Calculated properties

Calculations on Y2Zn6Al [C2/m] with r2SCAN meta-GGA yield an imaginary part of the interband dielectric function at 0.5 eV of 66, an imaginary part of the interband dielectric function at 0.75 eV of 61, an imaginary part of the interband dielectric function at 1 eV of 45, an imaginary part of the interband dielectric function at 1.25 eV of 32, an imaginary part of the interband dielectric function at 1.5 eV of 23 and an imaginary part of the interband dielectric function at 2 eV of 19.

With r2SCAN meta-GGA, we obtain for Cu [R-3m] an imaginary part of the interband dielectric function at 0.5 eV of 7.6, an imaginary part of the interband dielectric function at 0.75 eV of 7.0, an imaginary part of the interband dielectric function at 1 eV of 2.8, an imaginary part of the interband dielectric function at 1.25 eV of 2.2, an imaginary part of the interband dielectric function at 1.5 eV of 2.6 and an imaginary part of the interband dielectric function at 2 eV of 12.

With r2SCAN meta-GGA, we obtain for Ir5Zn2GaB2 [P4/mbm] an imaginary part of the interband dielectric function at 0.5 eV of 42, an imaginary part of the interband dielectric function at 0.75 eV of 29, an imaginary part of the interband dielectric function at 1 eV of 27, an imaginary part of the interband dielectric function at 1.25 eV of 18, an imaginary part of the interband dielectric function at 1.5 eV of 17 and an imaginary part of the interband dielectric function at 2 eV of 14.

Calculations on Ba2ZnIn3Al4 [P-4m2] with r2SCAN meta-GGA yield an imaginary part of the interband dielectric function at 3 eV of 17 and an imaginary part of the interband dielectric function at 5 eV of 4.4.

Calculations on RhCu₂Zn [I-4m2, No. 119] with r2SCAN meta-GGA yield an imaginary part of the interband dielectric function at 3 eV of 12 and an imaginary part of the interband dielectric function at 5 eV of 6.1.

With r2SCAN meta-GGA, we obtain for Zr₆CuAl [I4/mmm, No. 139] an imaginary part of the interband dielectric function at 3 eV of 14 and an imaginary part of the interband dielectric function at 5 eV of 9.1.

With r2SCAN meta-GGA, we obtain for BaCa2Zn [I4/mmm] an imaginary part of the interband dielectric function at 3 eV of 4.3 and an imaginary part of the interband dielectric function at 5 eV of 3.6.

Calculations on Sc4MnGa3 [R-3m] with r2SCAN meta-GGA yield an imaginary part of the interband dielectric function at 0.5 eV of 30, an imaginary part of the interband dielectric function at 0.75 eV of 24, an imaginary part of the interband dielectric function at 1 eV of 17, an imaginary part of the interband dielectric function at 1.25 eV of 16, an imaginary part of the interband dielectric function at 1.5 eV of 19 and an imaginary part of the interband dielectric function at 2 eV of 20.

Calculations on MgZr₆In [Pm-3, No. 200] with r2SCAN meta-GGA yield an imaginary part of the interband dielectric function at 3 eV of 8.8 and an imaginary part of the interband dielectric function at 5 eV of 6.6.

Calculations on Cu₂TeSe [R3m, No. 160] with r2SCAN meta-GGA yield an imaginary part of the interband dielectric function at 3 eV of 1.7 and an imaginary part of the interband dielectric function at 5 eV of 6.4.

With r2SCAN meta-GGA, we obtain for Au₇Ga₃ [P6₃mc, No. 186] an imaginary part of the interband dielectric function at 3 eV of 9.5 and an imaginary part of the interband dielectric function at 5 eV of 5.0.

With r2SCAN meta-GGA, we obtain for TiGeAs [P4/nmm, No. 129] an imaginary part of the interband dielectric function at 3 eV of 28 and an imaginary part of the interband dielectric function at 5 eV of 13.

Calculations on Ni₃InAs [Pmmn, No. 59] with r2SCAN meta-GGA yield an imaginary part of the interband dielectric function at 3 eV of 11 and an imaginary part of the interband dielectric function at 5 eV of 9.4.

With r2SCAN meta-GGA, we obtain for NiAs-type CrSe an imaginary part of the interband dielectric function at 3 eV of 2.8 and an imaginary part of the interband dielectric function at 5 eV of 9.3.

Calculations on Pd₃In₂Sb [Cmcm, No. 63] with r2SCAN meta-GGA yield an imaginary part of the interband dielectric function at 3 eV of 9.4 and an imaginary part of the interband dielectric function at 5 eV of 6.1.

With r2SCAN meta-GGA, we obtain for HfRuC [P-62m, No. 189] an imaginary part of the interband dielectric function at 3 eV of 20 and an imaginary part of the interband dielectric function at 5 eV of 15.

Calculations on Ba₂Mg₆PdZn [Fm-3m, No. 225] with r2SCAN meta-GGA yield an imaginary part of the interband dielectric function at 0.5 eV of 22, an imaginary part of the interband dielectric function at 0.75 eV of 22, an imaginary part of the interband dielectric function at 1 eV of 22, an imaginary part of the interband dielectric function at 1.25 eV of 23, an imaginary part of the interband dielectric function at 1.5 eV of 23 and an imaginary part of the interband dielectric function at 2 eV of 19.

Calculations on TiCuAu2 [Pmmn] with r2SCAN meta-GGA yield an imaginary part of the interband dielectric function at 3 eV of 19 and an imaginary part of the interband dielectric function at 5 eV of 7.3.

Calculations on ZnHf₃N₂ [P6₃/mmc, No. 194] with r2SCAN meta-GGA yield an imaginary part of the interband dielectric function at 3 eV of 9.9 and an imaginary part of the interband dielectric function at 5 eV of 6.2.

With r2SCAN meta-GGA, we obtain for Rh₉Ir₂Pd [P4/mmm, No. 123] an imaginary part of the interband dielectric function at 0.5 eV of 235, an imaginary part of the interband dielectric function at 0.75 eV of 102, an imaginary part of the interband dielectric function at 1 eV of 68, an imaginary part of the interband dielectric function at 1.25 eV of 55, an imaginary part of the interband dielectric function at 1.5 eV of 47 and an imaginary part of the interband dielectric function at 2 eV of 31.

Calculations on Zr₆PdGe₂ [P-62m, No. 189] with r2SCAN meta-GGA yield an imaginary part of the interband dielectric function at 3 eV of 12 and an imaginary part of the interband dielectric function at 5 eV of 10.

With r2SCAN meta-GGA, we obtain for NiCu₄ [R-3m, No. 166] an imaginary part of the interband dielectric function at 0.5 eV of 63, an imaginary part of the interband dielectric function at 0.75 eV of 39, an imaginary part of the interband dielectric function at 1 eV of 23, an imaginary part of the interband dielectric function at 1.25 eV of 17, an imaginary part of the interband dielectric function at 1.5 eV of 14 and an imaginary part of the interband dielectric function at 2 eV of 13.

Calculations on Hf₂NiZn₃ [Pmm2, No. 25] with r2SCAN meta-GGA yield an imaginary part of the interband dielectric function at 0.5 eV of 79, an imaginary part of the interband dielectric function at 0.75 eV of 36, an imaginary part of the interband dielectric function at 1 eV of 33, an imaginary part of the interband dielectric function at 1.25 eV of 25, an imaginary part of the interband dielectric function at 1.5 eV of 17 and an imaginary part of the interband dielectric function at 2 eV of 15.

Calculations on Na3Sr7Pt2 [Cmmm] with r2SCAN meta-GGA yield an imaginary part of the interband dielectric function at 3 eV of 2.3 and an imaginary part of the interband dielectric function at 5 eV of 1.4.

With r2SCAN meta-GGA, we obtain for Ti₂Ga₃ [P4/m, No. 83] an imaginary part of the interband dielectric function at 0.5 eV of 54, an imaginary part of the interband dielectric function at 0.75 eV of 34, an imaginary part of the interband dielectric function at 1 eV of 28, an imaginary part of the interband dielectric function at 1.25 eV of 28, an imaginary part of the interband dielectric function at 1.5 eV of 24 and an imaginary part of the interband dielectric function at 2 eV of 20.

Calculations on MgPdZnGa₂ [P2₁/m, No. 11] with r2SCAN meta-GGA yield an imaginary part of the interband dielectric function at 3 eV of 17 and an imaginary part of the interband dielectric function at 5 eV of 5.2.

With r2SCAN meta-GGA, we obtain for Pt₅Au₃ [Pmmm, No. 47] an imaginary part of the interband dielectric function at 0.5 eV of 107, an imaginary part of the interband dielectric function at 0.75 eV of 58, an imaginary part of the interband dielectric function at 1 eV of 43, an imaginary part of the interband dielectric function at 1.25 eV of 33, an imaginary part of the interband dielectric function at 1.5 eV of 26 and an imaginary part of the interband dielectric function at 2 eV of 17.

Calculations on Sc₄Zn₃Sn [R-3m, No. 166] with r2SCAN meta-GGA yield an imaginary part of the interband dielectric function at 0.5 eV of 29, an imaginary part of the interband dielectric function at 0.75 eV of 17, an imaginary part of the interband dielectric function at 1 eV of 17, an imaginary part of the interband dielectric function at 1.25 eV of 29, an imaginary part of the interband dielectric function at 1.5 eV of 30 and an imaginary part of the interband dielectric function at 2 eV of 18.

Calculations on CaGa₂ [P6₃/mmc, No. 194] with r2SCAN meta-GGA yield an imaginary part of the interband dielectric function at 3 eV of 14 and an imaginary part of the interband dielectric function at 5 eV of 5.7.

Calculations on Cu2Zn5 [C2/c] with r2SCAN meta-GGA yield an imaginary part of the interband dielectric function at 3 eV of 20 and an imaginary part of the interband dielectric function at 5 eV of 4.3.

With r2SCAN meta-GGA, we obtain for Ca₂Ir₂Zn₃In [Cm, No. 8] an imaginary part of the interband dielectric function at 0.5 eV of 72, an imaginary part of the interband dielectric function at 0.75 eV of 45, an imaginary part of the interband dielectric function at 1 eV of 32, an imaginary part of the interband dielectric function at 1.25 eV of 25, an imaginary part of the interband dielectric function at 1.5 eV of 28 and an imaginary part of the interband dielectric function at 2 eV of 20.

With r2SCAN+rVV10, we obtain for CaLa₄P₅ [Immm, No. 71] an imaginary part of the interband dielectric function at 0.5 eV of 16, an imaginary part of the interband dielectric function at 0.75 eV of 4.6, an imaginary part of the interband dielectric function at 1 eV of 5.5, an imaginary part of the interband dielectric function at 1.25 eV of 6.7, an imaginary part of the interband dielectric function at 1.5 eV of 7.1 and an imaginary part of the interband dielectric function at 2 eV of 5.6.